At the HSE06 without dispersion (on r2SCAN+rVV10's structures) level, V3O7(OH) in P21/m (scheme: MBD-FI, parts: layers) shows an exfoliation energy in HSE06 without a dispersion term of -2.2 meV/Å².
According to HSE06 without dispersion (on r2SCAN+D4's structures), PS in Pbcn (scheme: MBD-FI, parts: layers) has an exfoliation energy in HSE06 without a dispersion term of -1.2 meV/Å².
According to HSE06 without dispersion (on r2SCAN+D4's structures), AsPO4 in Pnma (scheme: MBD-FI, parts: layers) has an exfoliation energy in HSE06 without a dispersion term of 28.4 meV/Å².
At the HSE06 without dispersion (on r2SCAN+rVV10's structures) level, Nb2NiS5 in Cmcm (scheme: MBD-FI, parts: layers) shows an exfoliation energy in HSE06 without a dispersion term of -1.9 meV/Å².
According to HSE06 without dispersion (on r2SCAN+rVV10's structures), Ta3SiTe6 in Pnma (scheme: MBD-FI, parts: layers) has an exfoliation energy in HSE06 without a dispersion term of 1.5 meV/Å².
According to HSE06 without dispersion (on r2SCAN+rVV10's structures), CrTiTe4 in C2/m (scheme: MBD-FI, parts: layers) has an exfoliation energy in HSE06 without a dispersion term of -0.4 meV/Å².
According to HSE06 without dispersion (on r2SCAN+rVV10's structures), O'-form phosphorus(V) oxide (scheme: MBD-FI, parts: layers) has an exfoliation energy in HSE06 without a dispersion term of 15.7 meV/Å².
At the HSE06 without dispersion (on r2SCAN+rVV10's structures) level, NaCHN4·H2O in Pmma (scheme: MBD-FI, parts: layers) shows an exfoliation energy in HSE06 without a dispersion term of 40.4 meV/Å².
At the HSE06 without dispersion (on r2SCAN+rVV10's structures) level, TiTe5 in Cmcm (scheme: MBD-FI, parts: layers) shows an exfoliation energy in HSE06 without a dispersion term of 0.0 meV/Å².
At the HSE06 without dispersion (on r2SCAN+rVV10's structures) level, MnSnI4 in C2/m (scheme: MBD-FI, parts: layers) shows an exfoliation energy in HSE06 without a dispersion term of -1.1 meV/Å².
According to HSE06 without dispersion (on r2SCAN+D4's structures), hafnium pentatelluride in Cmcm (scheme: MBD-FI, parts: layers) has an exfoliation energy in HSE06 without a dispersion term of 0.5 meV/Å².
According to the tool for HSE06 with many-body dispersion, tin sesquioxide in R-3 (scheme: MBD-FI, parts: layers) has an exfoliation energy in HSE06 without a dispersion term of -1.8 meV/Å².
At the the tool for HSE06 with many-body dispersion level, 2H-molybdenum ditelluride (scheme: MBD-FI, parts: layers) shows an exfoliation energy in HSE06 without a dispersion term of -1.0 meV/Å².
According to HSE06 without dispersion (on r2SCAN+D4's structures), HfNCl in R-3m (scheme: MBD-FI, parts: layers) has an exfoliation energy in HSE06 without a dispersion term of -1.8 meV/Å².
According to HSE06 without dispersion (on r2SCAN+rVV10's structures), Pb2Mn3O8 in C2/m (scheme: MBD-FI, parts: layers) has an exfoliation energy in HSE06 without a dispersion term of 2.0 meV/Å².